Task: estimate the PBEsol result for Zr6InZn [Pm-3].
Answer: lowest zone-center optical phonon frequency (negative if imaginary) 107.9 cm^-1, electron-phonon coupling parameter 0.226 and mean free path of electrons at 300 K 9.571 nm

Q: What does PBEsol give for Ag$_2$CuGaF$_6$ [C2/m] (remark: doubtful)?
A: The direction-averaged optical dielectric constant is 4.000 and the long-wavelength refractive index n$_∞$ averaged over polarisation directions is 2.000.